{"compound": "V6Mo5Ir", "space_group": "Immm", "method": "the bands' velocities (r2SCAN, with PBEsol's spin-orbit correction)", "unscreened plasma frequency ωp from the r²SCAN functional [eV]": 5.59}
{"compound": "Ni5GaS", "space_group": "P4/mmm", "method": "DFT (r2SCAN)", "unscreened plasma frequency ωp from the r²SCAN functional [eV]": 2.89, "r2SCAN resistivity of a square wire of width 8 nm at 300 K [micro-ohm cm]": 47.1, "r2SCAN electron-phonon resistivity at 77 K in the Ziman approximation [micro-ohm cm]": 4.07, "r2SCAN Drude scattering time τ at 300 K [fs]": 18.1, "temperature coefficient of the phonon-limited resistivity at 300 K [% per K]": 0.380, "r2SCAN electrical resistivity anisotropy ratio (max/min)": 1.02}
{"compound": "CaGaGe", "space_group": "P63/mmc", "method": "DFT (r2SCAN)", "unscreened plasma frequency ωp from the r²SCAN functional [eV]": 2.27, "r2SCAN resistivity of a square wire of width 8 nm at 300 K [micro-ohm cm]": 93.4, "r2SCAN electron-phonon resistivity at 77 K in the Ziman approximation [micro-ohm cm]": 21.21, "r2SCAN Drude scattering time τ at 300 K [fs]": 8.8, "temperature coefficient of the phonon-limited resistivity at 300 K [% per K]": 0.349, "r2SCAN electrical resistivity anisotropy ratio (max/min)": 1.94}
{"compound": "Ta3SiC2", "space_group": "P63/mmc", "method": "the bands' velocities (r2SCAN, with PBEsol's spin-orbit correction)", "unscreened plasma frequency ωp from the r²SCAN functional [eV]": 4.61}
{"compound": "Ti3B4", "space_group": "Immm", "method": "DFT (r2SCAN)", "unscreened plasma frequency ωp from the r²SCAN functional [eV]": 4.07, "r2SCAN resistivity of a square wire of width 8 nm at 300 K [micro-ohm cm]": 15.8, "r2SCAN electron-phonon resistivity at 77 K in the Ziman approximation [micro-ohm cm]": 0.44, "r2SCAN Drude scattering time τ at 300 K [fs]": 22.7, "r2SCAN relative temperature coefficient of the electron-phonon resistivity, d(ln ρ)/dT, at 300 K [% per K]": 0.505, "electrical resistivity anisotropy ratio (max/min)": 2.27}
{"compound": "TiWB3", "space_group": "Cmcm", "system": "spin-orbit: if heavy", "method": "the bands' velocities (r2SCAN, with PBEsol's spin-orbit correction)", "unscreened plasma frequency ωp from the r²SCAN functional [eV]": 4.75}
{"compound": "Y2Pt", "space_group": "Pnma", "method": "the bands' velocities (r2SCAN, with PBEsol's spin-orbit correction)", "unscreened plasma frequency ωp from the r²SCAN functional [eV]": 2.12}
{"compound": "Ti3GaN", "space_group": "Cmcm", "method": "DFT (r2SCAN)", "unscreened plasma frequency ωp from the r²SCAN functional [eV]": 3.73, "r2SCAN resistivity of a square wire of width 8 nm at 300 K [micro-ohm cm]": 20.6, "r2SCAN electron-phonon resistivity at 77 K in the Ziman approximation [micro-ohm cm]": 2.73, "r2SCAN Drude scattering time τ at 300 K [fs]": 11.7, "temperature coefficient of the phonon-limited resistivity at 300 K [% per K]": 0.410, "r2SCAN electrical resistivity anisotropy ratio (max/min)": 6.72}
{"compound": "Ca4Cu", "space_group": "C2/m", "method": "DFT (r2SCAN)", "unscreened plasma frequency ωp from the r²SCAN functional [eV]": 3.13, "r2SCAN resistivity of a square wire of width 8 nm at 300 K [micro-ohm cm]": 44.1, "r2SCAN electron-phonon resistivity at 77 K in the Ziman approximation [micro-ohm cm]": 4.51, "r2SCAN Drude scattering time τ at 300 K [fs]": 22.7, "r2SCAN relative temperature coefficient of the electron-phonon resistivity, d(ln ρ)/dT, at 300 K [% per K]": 0.345, "r2SCAN electrical resistivity anisotropy ratio (max/min)": 1.25}
{"compound": "AcHgIn", "space_group": "C2/m", "method": "the bands' velocities (r2SCAN, with PBEsol's spin-orbit correction)", "unscreened plasma frequency ωp from the r²SCAN functional [eV]": 2.89}
{"compound": "Sc3Se4", "space_group": "Cmmm", "method": "DFT (r2SCAN)", "unscreened plasma frequency ωp from the r²SCAN functional [eV]": 3.40, "r2SCAN resistivity of a square wire of width 8 nm at 300 K [micro-ohm cm]": 47.9, "r2SCAN electron-phonon resistivity at 77 K in the Ziman approximation [micro-ohm cm]": 3.48, "r2SCAN Drude scattering time τ at 300 K [fs]": 15.2, "r2SCAN relative temperature coefficient of the electron-phonon resistivity, d(ln ρ)/dT, at 300 K [% per K]": 0.374, "r2SCAN electrical resistivity anisotropy ratio (max/min)": 1.09}
{"compound": "HfNi2Al5", "space_group": "I4/mmm", "method": "the bands' velocities (r2SCAN, with PBEsol's spin-orbit correction)", "unscreened plasma frequency ωp from the r²SCAN functional [eV]": 4.27}
{"compound": "PtSn4", "space_group": "Ccce", "method": "the bands' velocities (r2SCAN, with PBEsol's spin-orbit correction)", "unscreened plasma frequency ωp from the r²SCAN functional [eV]": 3.35}
{"compound": "Y4AsTe3", "space_group": "Cmmm", "method": "DFT (r2SCAN)", "unscreened plasma frequency ωp from the r²SCAN functional [eV]": 3.25, "r2SCAN resistivity of a square wire of width 8 nm at 300 K [micro-ohm cm]": 59.2, "r2SCAN electron-phonon resistivity at 77 K in the Ziman approximation [micro-ohm cm]": 8.25, "r2SCAN Drude scattering time τ at 300 K [fs]": 10.7, "r2SCAN relative temperature coefficient of the electron-phonon resistivity, d(ln ρ)/dT, at 300 K [% per K]": 0.349, "r2SCAN electrical resistivity anisotropy ratio (max/min)": 1.48}
{"compound": "NbW7", "space_group": "P4/mmm", "method": "the bands' velocities (r2SCAN, with PBEsol's spin-orbit correction)", "unscreened plasma frequency ωp from the r²SCAN functional [eV]": 5.78}
{"compound": "Er4Os7Ge6", "space_group": "Im-3m", "method": "DFT (r2SCAN)", "unscreened plasma frequency ωp from the r²SCAN functional [eV]": 2.63, "r2SCAN resistivity of a square wire of width 8 nm at 300 K [micro-ohm cm]": 134.1, "r2SCAN electron-phonon resistivity at 77 K in the Ziman approximation [micro-ohm cm]": 20.62, "Drude scattering time τ at 300 K [fs]": 6.44, "r2SCAN relative temperature coefficient of the electron-phonon resistivity, d(ln ρ)/dT, at 300 K [% per K]": 0.351, "r2SCAN electrical resistivity anisotropy ratio (max/min)": 1.00}
{"compound": "rock-salt VC", "method": "DFT (r2SCAN)", "unscreened plasma frequency ωp from the r²SCAN functional [eV]": 6.30, "r2SCAN resistivity of a square wire of width 8 nm at 300 K [micro-ohm cm]": 39.7, "r2SCAN electron-phonon resistivity at 77 K in the Ziman approximation [micro-ohm cm]": 3.63, "r2SCAN Drude scattering time τ at 300 K [fs]": 3.6, "r2SCAN relative temperature coefficient of the electron-phonon resistivity, d(ln ρ)/dT, at 300 K [% per K]": 0.406, "r2SCAN electrical resistivity anisotropy ratio (max/min)": 1.00}
{"compound": "HfTa2AlC2", "space_group": "P63/mmc", "method": "the bands' velocities (r2SCAN, with PBEsol's spin-orbit correction)", "unscreened plasma frequency ωp from the r²SCAN functional [eV]": 3.62}
{"compound": "Sm2InGe2", "space_group": "P4/mbm", "method": "DFT (r2SCAN)", "unscreened plasma frequency ωp from the r²SCAN functional [eV]": 3.50, "r2SCAN resistivity of a square wire of width 8 nm at 300 K [micro-ohm cm]": 48.9, "r2SCAN electron-phonon resistivity at 77 K in the Ziman approximation [micro-ohm cm]": 9.91, "r2SCAN Drude scattering time τ at 300 K [fs]": 7.8, "r2SCAN relative temperature coefficient of the electron-phonon resistivity, d(ln ρ)/dT, at 300 K [% per K]": 0.349, "electrical resistivity anisotropy ratio (max/min)": 1.83}
{"compound": "Ta4Ru", "space_group": "I4/m", "method": "the bands' velocities (r2SCAN, with PBEsol's spin-orbit correction)", "unscreened plasma frequency ωp from the r²SCAN functional [eV]": 5.05}
{"compound": "Pr3Mg4Tl4", "space_group": "Immm", "method": "DFT (r2SCAN)", "unscreened plasma frequency ωp from the r²SCAN functional [eV]": 2.61, "r2SCAN resistivity of a square wire of width 8 nm at 300 K [micro-ohm cm]": 47.8, "r2SCAN electron-phonon resistivity at 77 K in the Ziman approximation [micro-ohm cm]": 8.75, "r2SCAN Drude scattering time τ at 300 K [fs]": 16.7, "r2SCAN relative temperature coefficient of the electron-phonon resistivity, d(ln ρ)/dT, at 300 K [% per K]": 0.347, "electrical resistivity anisotropy ratio (max/min)": 2.56}
{"compound": "CaZn5", "space_group": "P6/mmm", "method": "DFT (r2SCAN)", "unscreened plasma frequency ωp from the r²SCAN functional [eV]": 6.30, "r2SCAN resistivity of a square wire of width 8 nm at 300 K [micro-ohm cm]": 17.4, "r2SCAN electron-phonon resistivity at 77 K in the Ziman approximation [micro-ohm cm]": 2.24, "r2SCAN Drude scattering time τ at 300 K [fs]": 10.1, "r2SCAN relative temperature coefficient of the electron-phonon resistivity, d(ln ρ)/dT, at 300 K [% per K]": 0.352, "r2SCAN electrical resistivity anisotropy ratio (max/min)": 1.53}
{"compound": "Hf6N", "space_group": "P-31m", "method": "DFT (r2SCAN)", "unscreened plasma frequency ωp from the r²SCAN functional [eV]": 2.42, "r2SCAN resistivity of a square wire of width 8 nm at 300 K [micro-ohm cm]": 72.9, "r2SCAN electron-phonon resistivity at 77 K in the Ziman approximation [micro-ohm cm]": 15.21, "r2SCAN Drude scattering time τ at 300 K [fs]": 9.8, "r2SCAN relative temperature coefficient of the electron-phonon resistivity, d(ln ρ)/dT, at 300 K [% per K]": 0.357, "electrical resistivity anisotropy ratio (max/min)": 1.87}
{"compound": "Hf3BN2", "space_group": "Immm", "method": "the bands' velocities (r2SCAN, with PBEsol's spin-orbit correction)", "unscreened plasma frequency ωp from the r²SCAN functional [eV]": 5.26}
{"compound": "Sc3Sb2Te", "space_group": "Immm", "method": "the bands' velocities (r2SCAN, with PBEsol's spin-orbit correction)", "unscreened plasma frequency ωp from the r²SCAN functional [eV]": 3.67}
{"compound": "La3HgO2", "space_group": "Immm", "method": "DFT (r2SCAN)", "unscreened plasma frequency ωp from the r²SCAN functional [eV]": 3.39, "r2SCAN resistivity of a square wire of width 8 nm at 300 K [micro-ohm cm]": 65.7, "r2SCAN electron-phonon resistivity at 77 K in the Ziman approximation [micro-ohm cm]": 10.76, "r2SCAN Drude scattering time τ at 300 K [fs]": 7.8, "r2SCAN relative temperature coefficient of the electron-phonon resistivity, d(ln ρ)/dT, at 300 K [% per K]": 0.354, "r2SCAN electrical resistivity anisotropy ratio (max/min)": 1.35}
{"compound": "TmPdZn", "space_group": "P-62m", "method": "DFT (r2SCAN)", "unscreened plasma frequency ωp from the r²SCAN functional [eV]": 4.03, "r2SCAN resistivity of a square wire of width 8 nm at 300 K [micro-ohm cm]": 43.5, "r2SCAN electron-phonon resistivity at 77 K in the Ziman approximation [micro-ohm cm]": 11.30, "r2SCAN Drude scattering time τ at 300 K [fs]": 5.7, "r2SCAN relative temperature coefficient of the electron-phonon resistivity, d(ln ρ)/dT, at 300 K [% per K]": 0.343, "electrical resistivity anisotropy ratio (max/min)": 1.76}
{"compound": "Hf3InN", "space_group": "Cmcm", "method": "DFT (r2SCAN)", "unscreened plasma frequency ωp from the r²SCAN functional [eV]": 3.80, "r2SCAN resistivity of a square wire of width 8 nm at 300 K [micro-ohm cm]": 23.4, "r2SCAN electron-phonon resistivity at 77 K in the Ziman approximation [micro-ohm cm]": 5.20, "r2SCAN Drude scattering time τ at 300 K [fs]": 11.1, "temperature coefficient of the phonon-limited resistivity at 300 K [% per K]": 0.370, "r2SCAN electrical resistivity anisotropy ratio (max/min)": 4.66}
{"compound": "La2Ni2Au", "space_group": "Cmmm", "method": "DFT (r2SCAN)", "unscreened plasma frequency ωp from the r²SCAN functional [eV]": 4.17, "r2SCAN resistivity of a square wire of width 8 nm at 300 K [micro-ohm cm]": 41.8, "r2SCAN electron-phonon resistivity at 77 K in the Ziman approximation [micro-ohm cm]": 7.40, "r2SCAN Drude scattering time τ at 300 K [fs]": 7.9, "r2SCAN relative temperature coefficient of the electron-phonon resistivity, d(ln ρ)/dT, at 300 K [% per K]": 0.344, "electrical resistivity anisotropy ratio (max/min)": 1.27}
{"compound": "Sc2VCo3", "space_group": "R-3m", "method": "DFT (r2SCAN)", "unscreened plasma frequency ωp from the r²SCAN functional [eV]": 4.33, "r2SCAN resistivity of a square wire of width 8 nm at 300 K [micro-ohm cm]": 24.7, "r2SCAN electron-phonon resistivity at 77 K in the Ziman approximation [micro-ohm cm]": 1.81, "r2SCAN Drude scattering time τ at 300 K [fs]": 15.1, "temperature coefficient of the phonon-limited resistivity at 300 K [% per K]": 0.387, "r2SCAN electrical resistivity anisotropy ratio (max/min)": 1.45}
{"compound": "Tb3Dy2Te6", "space_group": "C2/m", "method": "DFT (r2SCAN)", "unscreened plasma frequency ωp from the r²SCAN functional [eV]": 3.87, "r2SCAN resistivity of a square wire of width 8 nm at 300 K [micro-ohm cm]": 62.8, "r2SCAN electron-phonon resistivity at 77 K in the Ziman approximation [micro-ohm cm]": 8.79, "r2SCAN Drude scattering time τ at 300 K [fs]": 8.0, "r2SCAN relative temperature coefficient of the electron-phonon resistivity, d(ln ρ)/dT, at 300 K [% per K]": 0.343, "r2SCAN electrical resistivity anisotropy ratio (max/min)": 1.39}
{"compound": "MgCu2-type CaAl2", "method": "DFT (r2SCAN)", "unscreened plasma frequency ωp from the r²SCAN functional [eV]": 6.01, "r2SCAN resistivity of a square wire of width 8 nm at 300 K [micro-ohm cm]": 27.1, "r2SCAN electron-phonon resistivity at 77 K in the Ziman approximation [micro-ohm cm]": 1.00, "r2SCAN Drude scattering time τ at 300 K [fs]": 13.4, "r2SCAN relative temperature coefficient of the electron-phonon resistivity, d(ln ρ)/dT, at 300 K [% per K]": 0.389, "r2SCAN electrical resistivity anisotropy ratio (max/min)": 1.00}